{"formula": "non-crystalline HfO₂ layer over a non-crystalline In₃GaZn₂O₈ underlayer", "case": "In atom (bonded to 6 O at 2.14 to 2.37 Å; 2.9 Å from the defect's centre; 2.0 Å into the amorphous In3GaZn2O8 from the interface) at an O vacancy with added H (charge +3; 1.1 Å into the amorphous In3GaZn2O8 from the interface) in a stack", "xc": "PBEsol ΔSCF on HSE06 geometries", "remark": "atoms' shifts narrowly missed their lab check; one small model of the interface; includes a wider rearrangement of the stack; atoms move off their sites; the passivant doesn't stay bonded at the defect", "In 3d CLS vs. the same atom with the defect absent [eV]": 0.63, "In 3d binding-energy shift excluding final-state screening, vs. the same atom with no defect [eV]": 0.66, "ΔE_B^final(In 3d), screening term only, vs. the same atom without the defect [eV]": -0.03}
{"formula": "amorphous oxide of In and Ga in the atomic ratio 2:1", "case": "In atom (neighbours O at 2.11, 2.16, 2.32, 2.33 and 2.38 Å; H at 1.85 Å; nearest metal In at 3.28 Å; 1.85 Å from the defect) at interstitial H (charge -1; as H on metal; nearest metals In at 1.8 Å, In at 2.0 Å, In at 2.1 Å, Ga at 3.2 Å and In at 3.5 Å)", "xc": "HSE06 ΔSCF on r2SCAN geometries", "remark": "not checked against measurements; a learned potential made the glass; usually not the lowest form at this charge; without the cell's charged background, about 0.2 eV higher per unit of positive charge", "In 3d core-level shift (CLS) from the mean In binding energy in the pristine film [eV]": 0.09}
{"formula": "In-Ga-Zn oxide (amorphous, 3:1:1 metal atomic ratio)", "case": "In atom (with a share of the trapped electrons; neighbours O at 2.10, 2.12 and 2.21 Å; nearest metal Ga at 2.85 Å; 1.4 Å from the defect) at an O vacancy (charge 0; the missing O was bonded to 1 In and 2 Ga; nearest metals In at 1.4 Å, Ga at 1.8 Å, Ga at 2.3 Å, In at 3.5 Å and In at 3.5 Å)", "xc": "r2SCAN ΔSCF", "remark": "not checked against measurements; a learned potential made the glass; it may ionize in a larger cell", "In 3d core-level shift (CLS) from the mean In binding energy in the pristine film [eV]": -0.66}
{"formula": "amorphous oxide of In and Ga in the atomic ratio 1:2", "case": "In atom (neighbours O at 2.05, 2.11, 2.18 and 2.23 Å; H at 1.71 Å; nearest metal Ga at 3.21 Å; 1.71 Å from the defect) at an O vacancy holding one H (charge -1; as H on metal; the missing O was bonded to 2 In and 1 Ga; nearest metals In at 1.6 Å, Ga at 1.8 Å, In at 2.5 Å, Ga at 3.1 Å and Ga at 3.3 Å)", "xc": "HSE06 ΔSCF on r2SCAN geometries", "remark": "not checked against measurements; a learned potential made the glass; metals trap two of the electrons, and in HSE06 such forms are almost never as stable as charge +1; without the cell's charged background, about 0.2 eV higher per unit of positive charge", "In 3d core-level shift (CLS) from the mean In binding energy in the pristine film [eV]": -0.67}
{"formula": "In-Ga-Zn oxide (amorphous, 1:1:4 metal atomic ratio)", "case": "In atom (with a share of the trapped electrons; neighbours O at 2.07, 2.18, 2.41, 2.46 and 2.55 Å; nearest metal In at 2.94 Å; 3.82 Å from the defect) at interstitial H (charge -1; as a hydroxyl; nearest metals Zn at 2.5 Å, Zn at 2.5 Å, Zn at 2.5 Å, Zn at 2.8 Å and Ga at 3.2 Å)", "xc": "LAK ΔSCF on r2SCAN geometries", "remark": "not checked against measurements; a learned potential made the glass; it may ionize in a larger cell; metals trap two of the electrons, and in HSE06 such forms are almost never as stable as charge +1; without the cell's charged background, about 0.2 eV higher per unit of positive charge", "In 3d core-level shift (CLS) from the mean In binding energy in the pristine film [eV]": -0.69}
{"formula": "In-Ga-Zn oxide (amorphous, 5:1:6 metal atomic ratio)", "case": "In atom (with a share of the trapped electrons; neighbours O at 2.14, 2.19, 2.23 and 2.35 Å; nearest metal Zn at 2.53 Å; 2.51 Å from the defect) at interstitial H (charge -1; as a hydroxyl; nearest metals Zn at 2.3 Å, Zn at 2.4 Å, Zn at 2.5 Å, In at 2.5 Å and Zn at 2.8 Å)", "xc": "LAK ΔSCF on r2SCAN geometries", "remark": "not checked against measurements; a learned potential made the glass; it may ionize in a larger cell; metals trap two of the electrons, and in HSE06 such forms are almost never as stable as charge +1; without the cell's charged background, about 0.2 eV higher per unit of positive charge", "In 3d core-level shift (CLS) from the mean In binding energy in the pristine film [eV]": -0.42}
{"formula": "In-Ga-Zn oxide (amorphous, 2:1:3 metal atomic ratio)", "case": "In atom (neighbours O at 2.12, 2.12, 2.15, 2.15, 2.20 and 2.30 Å; nearest metal Zn at 3.02 Å; 2.78 Å from the defect) at interstitial H (charge +1; as a hydroxyl; nearest metals In at 2.5 Å, Zn at 2.6 Å, In at 2.6 Å, Zn at 2.7 Å and Zn at 2.8 Å)", "xc": "HSE06 ΔSCF on r2SCAN geometries", "remark": "not checked against measurements; a learned potential made the glass; without the cell's charged background, about 0.2 eV higher per unit of positive charge", "In 3d core-level shift (CLS) from the mean In binding energy in the pristine film [eV]": 0.01}
{"formula": "non-crystalline Al₂O₃ layer over a non-crystalline In₃GaZn₂O₈ underlayer", "case": "In atom (bonded to 1 H at 2.05 Å and 5 O at 2.09 to 2.30 Å; bonded to the added H; 1.1 Å into the amorphous In3GaZn2O8 from the interface) at an O vacancy with added H (charge +1; 0.8 Å into the amorphous In3GaZn2O8 from the interface) in a stack", "xc": "PBEsol ΔSCF on HSE06 geometries", "remark": "atoms' shifts narrowly missed their lab check; one small model of the interface", "In 3d chemical shift from the average binding energy in the bulk-like region of the amorphous In₃GaZn₂O₈ in the absence of the defect [eV]": 0.70, "indium 3d chemical shift excluding final-state screening, referred to the average photoemission line inside the amorphous In₃GaZn₂O₈ film without the defect [eV]": 0.67, "In 3d final-state shift, referenced to the mean peak position in the interior of the pristine amorphous In₃GaZn₂O₈ [eV]": 0.03}
{"formula": "amorphous In-Ga-Zn oxide (In:Ga:Zn = 10:1:1)", "case": "In atom (with a share of the trapped electrons; neighbours O at 2.16, 2.17, 2.25, 2.30 and 2.39 Å; nearest metal In at 2.89 Å; 4.62 Å from the defect) at interstitial H (charge -1; as a hydroxyl; nearest metals Ga at 2.5 Å, In at 2.7 Å, In at 2.9 Å, In at 2.9 Å and In at 2.9 Å)", "xc": "HSE06 ΔSCF on r2SCAN geometries", "remark": "not checked against measurements; a learned potential made the glass; metals trap two of the electrons, and in HSE06 such forms are almost never as stable as charge +1; without the cell's charged background, about 0.2 eV higher per unit of positive charge", "In 3d core-level shift (CLS) from the mean In binding energy in the pristine film [eV]": -0.18}
{"formula": "In-Ga-Zn oxide (amorphous, 3:2:1 metal atomic ratio)", "case": "In atom (with a share of the trapped electrons; neighbours O at 2.12, 2.21, 2.22 and 2.34 Å; H at 2.11 Å; nearest metal Ga at 2.53 Å; 1.82 Å from the defect) at an O vacancy holding one H (charge -1; as H on metal; the missing O was bonded to 2 In and 1 Ga; nearest metals Ga at 1.7 Å, In at 1.8 Å, In at 2.2 Å, Ga at 3.1 Å and Ga at 3.4 Å)", "xc": "HSE06 ΔSCF on r2SCAN geometries", "remark": "not checked against measurements; a learned potential made the glass; it may ionize in a larger cell; metals trap two of the electrons, and in HSE06 such forms are almost never as stable as charge +1; without the cell's charged background, about 0.2 eV higher per unit of positive charge", "In 3d core-level shift (CLS) from the mean In binding energy in the pristine film [eV]": -0.55}
{"formula": "In-Ga-Zn oxide (amorphous, 1:2:1 metal atomic ratio)", "case": "In atom (neighbours O at 2.10, 2.12, 2.14, 2.22, 2.24 and 2.32 Å; nearest metal In at 3.07 Å; 2.73 Å from the defect) at interstitial H (charge +1; as a hydroxyl; nearest metals Zn at 2.4 Å, Ga at 2.4 Å, In at 2.6 Å, In at 2.6 Å and In at 2.7 Å)", "xc": "r2SCAN ΔSCF", "remark": "not checked against measurements; a learned potential made the glass; without the cell's charged background, about 0.2 eV higher per unit of positive charge", "In 3d core-level shift (CLS) from the mean In binding energy in the pristine film [eV]": 0.13}
{"formula": "amorphous In-Ga-Zn oxide (In:Ga:Zn = 3:1:2)", "case": "In atom (with a share of the trapped electrons; neighbours O at 2.08, 2.09, 2.14 and 2.14 Å; H at 1.98 Å; nearest metal Zn at 3.11 Å; 1.98 Å from the defect) at an O vacancy with one H 3.3 Å away (charge -1; as H on metal; the missing O was bonded to 3 In and 1 Zn; the metals nearest to the vacant site are In at 1.7 Å, In at 2.1 Å, In at 2.5 Å, In at 2.7 Å and Zn at 3.7 Å)", "xc": "r2SCAN ΔSCF", "remark": "not checked against measurements; a learned potential made the glass; it may ionize in a larger cell; metals trap two of the electrons, and in HSE06 such forms are almost never as stable as charge +1; without the cell's charged background, about 0.2 eV higher per unit of positive charge", "In 3d core-level shift (CLS) from the mean In binding energy in the pristine film [eV]": -0.42}
{"formula": "non-crystalline HfO₂ layer over a non-crystalline In₂O₃ underlayer", "case": "In atom (bonded to 5 O at 2.08 to 2.18 Å; 2.5 Å from the defect's centre; 1.3 Å into the amorphous In2O3 from the interface) at an O vacancy with 2 N in place of 2 O beside it (charge +6; 1.3 Å into the amorphous In2O3 from the interface) in a stack", "xc": "HSE06 ΔSCF", "remark": "atoms' shifts narrowly missed their lab check; one small model of the interface; includes a wider rearrangement of the stack; an unsure alignment; atoms move off their sites", "In 3d CLS vs. the same atom with the defect absent [eV]": 0.57}
{"formula": "amorphous oxide of In and Zn in the atomic ratio 1:5", "case": "In atom (neighbours O at 2.13, 2.14, 2.15, 2.16, 2.21 and 2.29 Å; nearest metal Zn at 3.04 Å), melt-quench model no. 5, without defects", "xc": "r2SCAN ΔSCF", "remark": "not checked against measurements; a learned potential made the glass", "In 3d core-level shift (CLS) from the mean In binding energy in the pristine film [eV]": -0.39}
{"formula": "In-Ga-Zn oxide (amorphous, 2:1:1 metal atomic ratio)", "case": "In atom (with a share of the trapped electrons; neighbours O at 2.09, 2.10, 2.21, 2.32 and 2.49 Å; nearest metal In at 2.89 Å; 4.07 Å from the defect) at interstitial H (charge -1; as a hydroxyl; nearest metals Zn at 2.6 Å, In at 2.7 Å, In at 3.0 Å, In at 3.1 Å and In at 3.1 Å)", "xc": "LAK ΔSCF on r2SCAN geometries", "remark": "not checked against measurements; a learned potential made the glass; metals trap two of the electrons, and in HSE06 such forms are almost never as stable as charge +1; includes a lasting rearrangement of the glass; without the cell's charged background, about 0.2 eV higher per unit of positive charge", "In 3d core-level shift (CLS) from the mean In binding energy in the pristine film [eV]": -0.52}
{"formula": "In-Ga-Zn oxide (amorphous, 4:1:1 metal atomic ratio)", "case": "In atom (with a share of the trapped electrons; neighbours O at 2.16, 2.16, 2.21, 2.23 and 2.26 Å; nearest metal Ga at 2.93 Å; 3.87 Å from the defect) at interstitial H (charge -1; as a hydroxyl; nearest metals In at 2.4 Å, Ga at 2.5 Å, In at 2.5 Å, In at 2.6 Å and Zn at 2.7 Å)", "xc": "HSE06 ΔSCF on r2SCAN geometries", "remark": "not checked against measurements; a learned potential made the glass; it may ionize in a larger cell; metals trap two of the electrons, and in HSE06 such forms are almost never as stable as charge +1; includes a lasting rearrangement of the glass; without the cell's charged background, about 0.2 eV higher per unit of positive charge", "In 3d core-level shift (CLS) from the mean In binding energy in the pristine film [eV]": -0.71}
{"formula": "amorphous In-Zn oxide (In:Zn = 1:1)", "case": "In atom (neighbours O at 2.07, 2.07, 2.07 and 2.13 Å; nearest metal Zn at 3.22 Å; 2.13 Å from the defect) at an O vacancy (charge +2; the missing O was bonded to 2 In and 2 Zn; nearest metals In at 2.1 Å, In at 2.2 Å, Zn at 2.4 Å, Zn at 2.7 Å and Zn at 3.3 Å)", "xc": "HSE06 ΔSCF on r2SCAN geometries", "remark": "not checked against measurements; a learned potential made the glass; without the cell's charged background, about 0.2 eV higher per unit of positive charge", "In 3d core-level shift (CLS) from the mean In binding energy in the pristine film [eV]": 0.34}
{"formula": "amorphous In-Ga oxide (In:Ga = 1:1)", "case": "In atom (with a share of the trapped electrons; neighbours O at 2.05, 2.23, 2.31 and 2.41 Å; nearest metal In at 2.70 Å; 3.71 Å from the defect) at interstitial H (charge -1; as a hydroxyl; nearest metals Ga at 2.3 Å, Ga at 2.6 Å, In at 2.6 Å, In at 2.9 Å and Ga at 3.1 Å)", "xc": "HSE06 ΔSCF on r2SCAN geometries", "remark": "not checked against measurements; a learned potential made the glass; metals trap two of the electrons, and in HSE06 such forms are almost never as stable as charge +1; includes a lasting rearrangement of the glass; without the cell's charged background, about 0.2 eV higher per unit of positive charge", "In 3d core-level shift (CLS) from the mean In binding energy in the pristine film [eV]": -0.33}
{"formula": "amorphous In-Zn oxide (In:Zn = 5:1)", "case": "In atom (neighbours O at 2.11, 2.11, 2.17 and 2.22 Å; H at 1.77 Å; nearest metal Zn at 3.18 Å; 1.77 Å from the defect) at an O vacancy holding one H (charge -1; as H on metal; the missing O was bonded to 3 In; nearest metals In at 1.9 Å, In at 2.0 Å, In at 3.4 Å, In at 3.5 Å and Zn at 3.5 Å)", "xc": "LAK ΔSCF on r2SCAN geometries", "remark": "not checked against measurements; a learned potential made the glass; it may ionize in a larger cell; metals trap two of the electrons, and in HSE06 such forms are almost never as stable as charge +1; without the cell's charged background, about 0.2 eV higher per unit of positive charge", "In 3d core-level shift (CLS) from the mean In binding energy in the pristine film [eV]": 0.11}
{"formula": "In-Ga-Zn oxide (amorphous, 1:3:2 metal atomic ratio)", "case": "In atom (neighbours O at 2.03, 2.14, 2.16, 2.23 and 2.24 Å; nearest metal Ga at 2.95 Å; 2.18 Å from the defect) at an O vacancy (charge +2; the missing O was bonded to 2 In and 1 Ga; nearest metals In at 2.2 Å, Ga at 2.8 Å, In at 3.0 Å, Zn at 3.2 Å and Ga at 3.3 Å)", "xc": "HSE06 ΔSCF on r2SCAN geometries", "remark": "not checked against measurements; a learned potential made the glass; without the cell's charged background, about 0.2 eV higher per unit of positive charge", "In 3d core-level shift (CLS) from the mean In binding energy in the pristine film [eV]": 0.71}
{"formula": "amorphous oxide of In and Zn in the atomic ratio 2:1", "case": "In atom (neighbours O at 2.08, 2.14, 2.20, 2.28 and 2.30 Å; H at 1.91 Å; nearest metal Zn at 2.99 Å; 1.91 Å from the defect) at interstitial H (charge -1; as H on metal; nearest metals In at 1.9 Å, In at 2.0 Å, Zn at 2.9 Å, In at 3.1 Å and In at 3.1 Å)", "xc": "HSE06 ΔSCF on r2SCAN geometries", "remark": "not checked against measurements; a learned potential made the glass; usually not the lowest form at this charge; without the cell's charged background, about 0.2 eV higher per unit of positive charge", "In 3d core-level shift (CLS) from the mean In binding energy in the pristine film [eV]": -0.15}
{"formula": "amorphous oxide of In and Zn in the atomic ratio 1:3", "case": "metal with a share of the trapped electrons at interstitial H (charge -1; with two electrons trapped on metals)", "xc": "LAK ΔSCF on r2SCAN geometries", "remark": "not checked against measurements; a learned potential made the glass; without the cell's charged background, about 0.2 eV higher per unit of positive charge; most sites may ionize in a larger cell; most sites include a lasting rearrangement of the glass; most sites are probably less stable than at charge +1", "average In 3d binding energy shift for 25 sites occupied by In, with respect to the In average in the defect-free film [eV]": -0.56, "minimum In 3d core-level shift (CLS) across 25 In sites, referenced to the mean In binding energy in the defect-free film [eV]": -0.96, "XPS binding-energy shift of In 3d from the indium average in the defect-free film (highest value among 25 sites where the probed atom is In) [eV]": -0.20, "In 3d BE shift vs. the defect-free film's In mean (average of the 7 sites with 3 O as bonded neighbors) [eV]": -0.59, "In 3d BE shift vs. the defect-free film's In mean (average of the 15 sites with 4 O as bonded neighbors) [eV]": -0.58, "In 3d BE shift vs. the defect-free film's In mean (average of the 3 sites with 5 O as bonded neighbors) [eV]": -0.40}
{"formula": "amorphous In2O3", "case": "In atom (neighbours O at 2.10, 2.12, 2.13 and 2.23 Å; H at 1.84 Å; nearest metal In at 3.14 Å; 1.84 Å from the defect) at interstitial H (charge -1; as H on metal; nearest metals In at 1.8 Å, In at 2.0 Å, In at 3.1 Å, In at 3.2 Å and In at 3.2 Å)", "xc": "LAK ΔSCF on r2SCAN geometries", "remark": "not checked against measurements; a learned potential made the glass; usually not the lowest form at this charge; without the cell's charged background, about 0.2 eV higher per unit of positive charge", "In 3d core-level shift (CLS) from the mean In binding energy in the pristine film [eV]": -0.28}
{"formula": "amorphous oxide of In and Ga in the atomic ratio 1:5", "case": "In atom (with a share of the trapped electrons; neighbours O at 2.09, 2.11, 2.25 and 2.33 Å; nearest metal Ga at 2.63 Å; 2.56 Å from the defect) at interstitial H (charge -1; as a hydroxyl; nearest metals Ga at 2.4 Å, In at 2.6 Å, Ga at 2.6 Å, Ga at 2.9 Å and In at 3.2 Å)", "xc": "LAK ΔSCF on r2SCAN geometries", "remark": "not checked against measurements; a learned potential made the glass; metals trap two of the electrons, and in HSE06 such forms are almost never as stable as charge +1; includes a lasting rearrangement of the glass; without the cell's charged background, about 0.2 eV higher per unit of positive charge", "In 3d core-level shift (CLS) from the mean In binding energy in the pristine film [eV]": -0.48}
{"formula": "diamond-cubic germanium", "sg": "#227", "case": "In_Ge-V_Ge pair, at the measured lattice, charge -1, atom: In with 6 Ge at 2.83 to 2.88 Å, part of the defect", "xc": "PBEsol ΔSCF on r2SCAN geometries", "remark": "such values missed their lab check, which had only other elements; the ground state's spin is unsure; one k-point can split like atoms by about 0.3 eV; less sure, as charge may have moved towards the hole", "ΔE_B(In 3d) relative to In_Ge (q = -1) [eV]": 0.27}
{"formula": "non-crystalline HfO₂ layer over a non-crystalline InGa₃Zn₂O₈ underlayer", "case": "In atom (bonded to 5 O at 2.07 to 2.33 Å; 2.9 Å from the defect's centre; 2.2 Å into the amorphous InGa3Zn2O8 from the interface) at a Ga vacancy with added 2 H (charge -1; 2.9 Å into the amorphous InGa3Zn2O8 from the interface) in a stack", "xc": "PBEsol ΔSCF on HSE06 geometries", "remark": "atoms' shifts narrowly missed their lab check; one small model of the interface; includes a wider rearrangement of the stack", "In 3d chemical shift from the average binding energy in the bulk-like region of the amorphous InGa₃Zn₂O₈ in the absence of the defect [eV]": -0.04, "indium 3d chemical shift excluding final-state screening, referred to the average photoemission line inside the amorphous InGa₃Zn₂O₈ film without the defect [eV]": 0.04, "In 3d final-state shift, referenced to the mean peak position in the interior of the pristine amorphous InGa₃Zn₂O₈ [eV]": -0.08}
{"formula": "amorphous In-Ga-Zn oxide (In:Ga:Zn = 2:1:2)", "case": "nearest metal to an H on metal at interstitial H (charge -1)", "xc": "r2SCAN ΔSCF", "remark": "not checked against measurements; a learned potential made the glass; without the cell's charged background, about 0.2 eV higher per unit of positive charge; some sites aren't minima in HSE06; some sites include a lasting rearrangement of the glass; most sites probably have a lower form", "average In 3d binding energy shift for 7 sites occupied by In, with respect to the In average in the defect-free film [eV]": -0.07, "minimum In 3d core-level shift (CLS) across 7 In sites, referenced to the mean In binding energy in the defect-free film [eV]": -0.43, "XPS binding-energy shift of In 3d from the indium average in the defect-free film (highest value among 7 sites where the probed atom is In) [eV]": 0.17, "average In 3d BE shift for the 3 sites with 4 O and 1 H nearest neighbors (vs. the In mean in the defect-free film) [eV]": -0.11, "average In 3d BE shift for the 3 sites with 5 O and 1 H nearest neighbors (vs. the In mean in the defect-free film) [eV]": -0.11}
{"formula": "amorphous In-Ga-Zn oxide (In:Ga:Zn = 5:1:3)", "case": "In atom (with a share of the trapped electrons; neighbours O at 2.07, 2.17, 2.21 and 2.23 Å; nearest metal Zn at 3.04 Å; 1.83 Å from the defect) at an O vacancy with one H 3.8 Å away (charge -1; as H on metal; the missing O was bonded to 1 Ga and 2 Zn; the metals nearest to the vacant site are In at 1.6 Å, In at 1.8 Å, Zn at 1.9 Å, Zn at 3.5 Å and In at 3.6 Å)", "xc": "HSE06 ΔSCF on r2SCAN geometries", "remark": "not checked against measurements; a learned potential made the glass; it may ionize in a larger cell; metals trap two of the electrons, and in HSE06 such forms are almost never as stable as charge +1; without the cell's charged background, about 0.2 eV higher per unit of positive charge", "In 3d core-level shift (CLS) from the mean In binding energy in the pristine film [eV]": -0.59}
{"formula": "amorphous In-Ga oxide (In:Ga = 3:1)", "case": "In atom (with a share of the trapped electrons; neighbours O at 2.14, 2.31, 2.31 and 2.45 Å; nearest metal In at 2.91 Å; 4.28 Å from the defect) at interstitial H (charge -1; as a hydroxyl; nearest metals Ga at 2.7 Å, Ga at 2.7 Å, In at 2.8 Å, In at 2.8 Å and Ga at 3.2 Å)", "xc": "HSE06 ΔSCF on r2SCAN geometries", "remark": "not checked against measurements; a learned potential made the glass; metals trap two of the electrons, and in HSE06 such forms are almost never as stable as charge +1; includes a lasting rearrangement of the glass; without the cell's charged background, about 0.2 eV higher per unit of positive charge", "In 3d core-level shift (CLS) from the mean In binding energy in the pristine film [eV]": -0.17}
{"formula": "In-Ga-Zn oxide (amorphous, 2:3:1 metal atomic ratio)", "case": "In atom (with a share of the trapped electrons; neighbours O at 2.11, 2.17 and 2.20 Å; nearest metal In at 2.98 Å; 2.42 Å from the defect) at interstitial H (charge -1; as a hydroxyl; nearest metals Zn at 2.2 Å, In at 2.4 Å, In at 2.6 Å, In at 2.8 Å and Ga at 3.3 Å)", "xc": "HSE06 ΔSCF on r2SCAN geometries", "remark": "not checked against measurements; a learned potential made the glass; metals trap two of the electrons, and in HSE06 such forms are almost never as stable as charge +1; without the cell's charged background, about 0.2 eV higher per unit of positive charge", "In 3d core-level shift (CLS) from the mean In binding energy in the pristine film [eV]": -0.28}
{"formula": "In-Ga-Zn oxide (amorphous, 1:4:1 metal atomic ratio)", "case": "In atom (neighbours O at 2.08, 2.11, 2.17, 2.28, 2.31 and 2.44 Å; nearest metal Zn at 3.14 Å), melt-quench model no. 7, without defects", "xc": "r2SCAN ΔSCF", "remark": "not checked against measurements; a learned potential made the glass", "In 3d core-level shift (CLS) from the mean In binding energy in the pristine film [eV]": 0.10}